Formula  Space group  Functional  TCR at 300 K [% per K]  Electrical resistivity at 77 K [micro-ohm cm]  8 nm wire resistivity at 300 K along the best of three axes [micro-ohm cm]  Current-weighted electron mean free path at 300 K [nm]  Drude relaxation time at 300 K [fs]  κ_e (Wiedemann–Franz, 300 K) [W/m·K]
Ru3Al2B2  Cmmm  r2SCAN  0.37  7.0  50  6.6  7.2  18
Ti4P3  I-43d, no. 220  r2SCAN  0.39  7.0  88  2.6  7.5  11
Hf2TlC MAX phase  -  PBEsol with spin–orbit coupling  0.38  2.0  19  18  26  59
Ga2Ti5N3  R-3m, no. 166  r2SCAN  0.45  4.3  69  3.6  9.9  13
hexagonal close-packed Os  -  PBEsol with spin–orbit coupling  0.37  1.0  8.8  7.9  9.7  95
antiperovskite Y3SnC  -  r2SCAN  0.38  5.0  68  7.0  15  22
Th2Pd  I4/mcm, no. 140  r2SCAN  0.34  11  66  3.1  6.5  14
Nb2GaC  R3m, no. 160  r2SCAN  0.41  2.4  23  7.0  11  36